Simulation summary

Compound, Symmetry, Case, Functional, Remark, Result
reaction 5 MoCl4(g) + 32 SiHCl3(g) → Mo5Si3(s) + 29 SiCl4(g) + 16 H2(g), -, -, rev-vdW-DF2, "this method missed its lab check, putting depositions too far uphill", "ZPE-uncorrected reaction energy (electronic energies only) -15.45 eV; Gibbs reaction energy at 200 °C, all gases at 1 bar each -16.60 eV; Gibbs reaction energy at 300 °C, all gases at 1 bar each -16.72 eV; Gibbs reaction energy at 400 °C, all gases at 1 bar each -16.86 eV"
"gallium zinc oxide (amorphous, 1 Ga per 5 Zn)", -, "O atom (bonded to 1 Ga and 2 Zn; 3.60 Å from the defect) at interstitial H (charge -1; as H on metal; nearest metals Zn at 1.7 Å, Zn at 1.7 Å, Zn at 2.2 Å, Zn at 2.8 Å and Zn at 3.4 Å)", LAK on r²SCAN geometries, such values missed their lab check; a learned potential made the glass; usually not the lowest form at this charge, NQCC C_Q for ¹⁷O -4.47 MHz
bare TiN(100), -, "Si atom (in SiH3; bonded to 3 H, and to 2 Ti of the surface) of the adsorbed product of the step SiH4 → SiH3* + H*, coverage 0.86 per nm²", PBEsol ΔSCF on r²SCAN+rVV10 geometries, "its lab check passed, but had no case like this; the program warned about the relaxation's electronic state; the product may have lower forms", "EB(Si 2p3/2) (EF = 0, calibrated to one experimental line) 99.68 eV"
amorphous HfO2 on amorphous SiO2, -, O atom (bonded to 1 Si at 1.62 Å and 1 Hf at 1.97 Å with an angle of 132°; 2.4 Å from the defect's centre; 1.5 Å into the amorphous SiO2 from the interface) at interstitial H (charge -1; 2.3 Å into the amorphous SiO2 from the interface) in a stack, r²SCAN ΔSCF on HSE06 geometries, atoms' shifts narrowly missed their lab check; one small model of the interface; includes this model's interface dipole, "O 1s core-electron binding energy shift (ΔCEBE), zeroed at the interior average of the amorphous HfO2 film without the defect -0.13 eV"
SiO2/GaN stack with interfaces on the polar GaN faces, -, N atom (bonded to 4 Ga at 1.96 to 2.00 Å; 2.9 Å from the defect's centre; 1.6 Å into the GaN from the interface at the Ga face (0001) of GaN) at an N vacancy (charge -1; 3.9 Å into the GaN from the interface at the Ga face (0001) of GaN) in a stack, PBEsol ΔSCF on HSE06 geometries, atoms' shifts narrowly missed their lab check; one small model of the interface, "N 1s core-level shift relative to the mean binding energy inside defect-free GaN -0.57 eV; ΔE_init(N 1s) relative to the mean binding energy inside defect-free GaN -0.51 eV; N 1s core-level shift due to final-state screening, measured from the interior average of the GaN with the defect absent -0.06 eV"
Al-terminated θ-CuAl2(110) / 3 atomic planes of N-terminated rock-salt TiN(111) / Al-terminated θ-CuAl2(110) junction, -, "stack listed bottom to top, 7:19:7 surface unit cells, maximum strain 1.8%, twist between close-packed rows of successive crystals 10° then 10°", r²SCAN + Landauer transport, this method missed its lab check on sharp joins of pure metals; an idealized interface; a layer is distorted or partly rebuilt; may not be converged; a lower structure may exist, specific resistance (resistance × area) 14.1 fΩ m²; mean electron reflectivity 92.7 %; Landauer conductance per unit area 0.06591 ×10¹⁵ S/m²
bare C54-TiSi2(001), -, "surface Ti atom (bonded to 8 Si, and to F of the adsorbate; 0.1 Å above the adsorbate-free surface's top heavy atom) beside reacted SiMe3F (split into C3H9Si (on Si and Ti) and F (on Ti)), coverage 0.64 per nm²", r²SCAN ΔSCF on r²SCAN+rVV10 geometries, "its lab check passed, but had no case like this; the thin slab distorts; the surface is metastable, as it has a lower form; other products may be lower", "Ti 2p3/2 core-level shift with respect to the substrate line 1.16 eV; Ti 2p3/2 core-level shift excluding final-state screening, relative to the same line of the substrate 1.39 eV; Ti 2p3/2 XPS shift due to final-state effects, measured from the substrate's own peak -0.23 eV"
rutile tin(IV) oxide, -, "N-F pair (N_O–F_O), charge +1, spin 1/2, about C2v symmetry, nucleus: F with 3 Sn at 2.16 to 2.24 Å, part of the defect, 2.66 Å from the atom with the most spin", DD-PBE0 on HSE06 geometries, -, isotropic ¹⁹F hyperfine coupling constant -32.4 MHz; ¹⁹F axial hyperfine parameter (A∥ − a_iso)/2 2.99 MHz; net unpaired spin inside the atomic Voronoi polyhedron -0.003 electrons
"bare NiSi(010), in the setting Pnma, whose b is the shortest axis", -, "Pt atom (in C2H6Pt; bonded to 2 C, and to 2 Si and 2 Ni of the surface) of reacted Pt(MeCp)Me3 (split into C2H6Pt (on Ni and Si), C6H7 (on Ni and Si) and CH3 (on Si)), coverage 0.89 per nm²", RPBE ΔSCF on r²SCAN+rVV10 geometries, "its lab check passed, but had no case like this; the thin slab distorts; the surface is metastable, as it has a lower form; its calibration, in a metal, may not carry over; other products may be lower; less sure for a transition metal in a compound", "EB(Pt 4f7/2) (EF = 0, calibrated to one experimental line) 72.05 eV"
the reaction Zr(CH3O)(MeCp)2(CH3)(g) + 2 [Al(N(CH3)2)3]2(g) → ZrAl3(s) + Al(MeCp)(g) + 7/6 cyclo[C(CH2)CHCHCHCH](g) + 12 CH3NCH2(g) + CO(g) + 9 H2(g), -, -, RPBE//rev-vdW-DF2, "this method missed its lab check, putting depositions too far uphill", "ZPE-uncorrected reaction energy (electronic energies only) 20.70 eV; Gibbs reaction energy at 200 °C, all gases at 1 bar each 2.32 eV; Gibbs reaction energy at 300 °C, all gases at 1 bar each -0.88 eV; Gibbs reaction energy at 400 °C, all gases at 1 bar each -4.08 eV"
an extra F atom in amorphous Al60Ti40, -, "in one cell, at the highest saddle of the easiest endless path, with nearby atoms Al 2.01, Al 2.04, Ti 2.06, Ti 2.26, Ti 2.30 Å away, without zero-point energy", PBEsol on rescaled r²SCAN geometries, not checked against measurements; the chain of hops may not join up in DFT; for H in metallic glasses such barriers are mostly above the measured ones; a learned potential made the glass, Ea for permeation from F2(g) per atom -1.91 eV; activation energy for diffusion Qd 1.59 eV
cyclic adsorbate cyclo[C(CH2)CHCHCHCH] on a Rh(100) slab, -, -, rev-vdW-DF2, -, adsorption-induced change in zero-point energy 0 eV; net Bader charge of the adsorbate -0.18 e; change in work function due to adsorption of one adsorbate per 1.16 nm² -0.80 eV; maximum harmonic vibrational wavenumber of the adsorbate 3102 cm^-1
"Ge(110), with one H on each top Ge atom", -, "etch step (*Ge)(*GeH)2Ge(OH) + H2O(g) + H2O(g) → (*Ge)(*GeH)Ge(OH)2 + *GeH2 + H2O(g) (H2O breaking the Ge-Ge chain bond, with a second H2O as the proton's relay), 1.36 nm² cell", HSE06-D3(BJ)//r²SCAN+rVV10, "its k-points omit Γ, so the gap may be too wide", lowest unoccupied energy level of the slab relative to vacuum after the reaction step and removal of any gaseous product -2.82 eV
reactant complex of the gas-phase protolysis Ir(cod)Cp + HCl → Ir(cod)Cl + CpH, -, "singlet; cod: 1,5-cyclooctadiene", ωB97X-D3(BJ), -, "entropy difference ΔS vs. free reactants (298 K, 1 bar) -138.1 J/(mol K); sum of Hirshfeld charges on the atoms of the first reactant 0.05 e"
a free-standing (110) film of 6 cation layers cut from tetragonal (P42/nmc) Hf0.5Zr0.5O2, -, "indexed on a 3.6 × 3.6 × 5.2 Å cell, Hf and Zr in alternate planes, with 1 × (O replaced by 2 Cl) on each face per 26 Å² cell", r²SCAN+rVV10, "not checked against measurements; the film left that phase as it relaxed, and what it became depends on the search", mean metal–ligand bond distance ⟨d⟩ in metal layer 1 numbered from the termination with the higher vacuum level 2.162 Å; mean metal–ligand bond distance ⟨d⟩ in metal layer 2 numbered from the termination with the higher vacuum level 2.125 Å; mean metal–ligand bond distance ⟨d⟩ in metal layer 3 numbered from the termination with the higher vacuum level 2.127 Å; mean metal–ligand bond distance ⟨d⟩ in metal layer 4 numbered from the termination with the higher vacuum level 2.127 Å; mean metal–ligand bond distance ⟨d⟩ in metal layer 5 numbered from the termination with the higher vacuum level 2.122 Å; mean metal–ligand bond distance ⟨d⟩ in metal layer 6 numbered from the termination with the higher vacuum level 2.165 Å
bixbyite-structure In2O3(111) surface hydroxylated with 3.4 bridge-bonded OH per nm², -, "reaction O-H* + Ta(NMe2)5 → O-Ta(NMe2)4* + HNMe2 (first ligand exchange), 1.78 nm² surface cell", transition-state theory on r²SCAN+rVV10, this method missed its lab check on barriers; a barrierless path may exist, "log k (base 10, s⁻¹) referenced to the adsorbed state, T = 100 °C 11.0; log k (base 10, s⁻¹) referenced to the adsorbed state, T = 200 °C 11.3; log k (base 10, s⁻¹) referenced to the adsorbed state, T = 300 °C 11.4; log k (base 10, s⁻¹) referenced to the adsorbed state, T = 400 °C 11.6"
rutile TiO2, P42/mnm, "Pd on Ti's site, charge +1, spin 1/2, about C1 symmetry, nucleus: Ti with 6 O at 1.80 to 2.16 Å, 2.16 Å from the atom with the most spin", HSE06, "not checked against measurements; a lower, rearranged state exists; the sign means little, as η is near 1", ⁴⁷Ti QCC -23.2 MHz; asymmetry parameter η 0.90
cubic gallium monoarsenide, -, "vacancy-Si pair (V_As–Si_As), charge +2, Cs symmetry, atom: the defect's Si, with 4 Ga as neighbours", r²SCAN, -, "ωE (stiffest axis, all other atoms clamped) 381 cm^-1; second-highest vibrational wavenumber from the single-atom partial Hessian (all other atoms frozen) 370 cm^-1; Einstein wavenumber along the softest principal axis (all other atoms fixed) 300 cm^-1"
"indium gallium oxide (amorphous, 1 In per 5 Ga)", -, "Ga atom (bonded to 4 O; 1.91 Å from the defect) at an O vacancy (charge +2; the missing O was bonded to 3 Ga; nearest metals Ga at 1.9 Å, Ga at 1.9 Å, Ga at 2.0 Å, Ga at 3.5 Å and Ga at 3.6 Å)", r²SCAN, such values missed their lab check; a learned potential made the glass, C_Q (e²qQ/h) of ⁷¹Ga -17.5 MHz; electric field gradient asymmetry parameter 0.64
copper, No. 225, "random substitution of copper by zirconium, 5.8 for every 100 atomic sites of the perfect crystal", r²SCAN on PBEsol geometries, -, "electronic density of states at the Fermi energy, N(EF) 0.36 states/(eV atom)"
ZrSi2, Cmcm, interstitial O next to a vacancy of Zr, PBEsol, not checked against measurements, "relative formation energy of O (most stable site = 0) under extreme Zr-rich conditions, at which a native defect forms at no energy cost 4.03 eV; relative formation energy of O (most stable site = 0) under extreme Si-rich conditions, at which a native defect forms at no energy cost 0.00 eV; formation energy relative to the most stable O site, at the midpoint of the chemical potential range 1.30 eV"
solution-phase equilibrium [La(C5H7O2)(H2O)7]²⁺ ⇌ [La(C5H7O2)(OH)(H2O)4]⁺ + H⁺ + 2 H2O (solvent: water), -, "ligand, in any protonation state: acetylacetonate", ωB97M-V/SMD//B3LYP-D4 with no outer waters and a literature proton hydration energy, this method missed its lab check; the method's mean absolute error on like measurements is 4.1 log units, −log Ka at 25 °C 11.5; standard Gibbs energy of reaction (ΔrG°) at 25 °C 65.8 kJ/mol
"vacancy-compensated Ba-doped Pca2₁ Hf0.5Zr0.5O2, Ba on 3.12% of cation sites and vacancies on 1.56% of O sites", -, "on a (001) polar-phase template at +3% epitaxial strain, in its own energetically favored orientation, one Zr16Hf15BaO63 quasirandom configuration", r²SCAN+rVV10, not checked against measurements, film energy relative to the polar orthorhombic phase (Pca2_1) film -27.0 meV per formula unit
Ruddlesden-Popper Sr4Ti3O10 with 2 Sr replaced by Ba per 2 formula units, -, "energetically most favorable arrangement found, stress-free monoclinic cell (Cm)", r²SCAN+rVV10, not checked against measurements, average distance from Sr to its bonded neighbors 2.689 Å; minimum Sr bond distance d_min 2.463 Å; effective CN of Sr atoms 9.7; largest Sr displacement magnitude u_max from ideal positions 0.05 Å; average distance from Ba to its bonded neighbors 2.812 Å; minimum Ba bond distance d_min 2.767 Å
C migration toward the Al-terminated (110) face of Al3Ta from below, -, "from the preferred subsurface site in the top 2.15 Å to the preferred adsorption site, at 1.4 C atoms per nm²", r²SCAN+rVV10 on rescaled rev-vdW-DF2 geometries, not checked against measurements, zero-point-exclusive overall barrier height 1.88 eV
4H-SiC, P63mc, "As on Si's site next to Cl on C's site, 4H polytype, charge 0, on the Si site with 4 C at 1.89 to 1.90 Å and the C site with 4 Si at 1.88 to 1.90 Å, atom: Cl with 3 Si at 2.18 to 2.60 Å and 1 As at 2.76 Å, part of the defect", r²SCAN, -, Cl Bader charge q (ground state) -0.87 e
heavily doped AlP (F-43m) with 3.12% substitution of Al by Be ([Be] = 7.6×10²⁰ cm⁻³), -, "non-SOC calculation, ordered array of neutral impurities, host at its undoped r2SCAN lattice constants", r²SCAN, the same calculation in HSE06 missed its lab check, "theoretical Eg(doped) − Eg(undoped), taken between host-like band edges -0.017 eV"
silicon on the aluminum site near the interface of a-Al2O3 on a-SiO2, -, "at a depth of 4.9 Å in amorphous Al2O3 from interface 2, 5-fold coordinated by O", r²SCAN, one site in one model; a metastable level in HSE06; the glass itself may hold the carrier; includes a wider rearrangement of the stack; not converged with the cell's size; the same calculation in HSE06 missed its lab check, thermodynamic transition level ε(0/-1) relative to the valence band maximum of amorphous Al2O3 3.69 eV
atom of chlorine bound to the silicon-terminated (111) face of NiSi2 already covered with 3.5 N(CH3)2 units per square nanometer, -, surface cell area 1.15 nm², rev-vdW-DF2, -, net Bader charge of the adsorbate -0.73 e; ΔΦ (after minus before adsorption) 0.19 eV; maximum harmonic vibrational wavenumber of the adsorbate 272 cm^-1
monoclinic hafnium(IV) oxide, -, "substitutional Pd on the Hf site (Pd_Hf), charge +1, spin 1/2, about C1 symmetry, nucleus: O with 3 Hf at 2.04 to 2.18 Å, 2.72 Å from the atom with the most spin", r²SCAN on HSE06 geometries, in a test radical the isotropic part was over 25% off the all-electron value, "Fermi contact hyperfine coupling a_iso of ¹⁷O -13.5 MHz; axial component of the ¹⁷O hyperfine tensor, (A∥ − A_iso)/2 -12.4 MHz"
gaseous SiH2IOH, -, -, ωB97X-D3(BJ), -, dipole moment 1.26 D
amorphous indium gallium zinc oxide with an atomic ratio of In:Ga:Zn = 4:2:3, -, "O atom (bonded to 2 In and 2 Zn; 2.70 Å from the defect) at an O vacancy holding one H (charge -1; as H on metal; the missing O was bonded to 2 In and 2 Zn; nearest metals In at 1.7 Å, In at 2.1 Å, Zn at 2.3 Å, Zn at 2.3 Å and In at 3.2 Å)", LAK on r²SCAN geometries, "such values missed their lab check; a learned potential made the glass; metals trap two of the electrons, and in HSE06 such forms are almost never as stable as charge +1", NQCC C_Q for ¹⁷O 2.51 MHz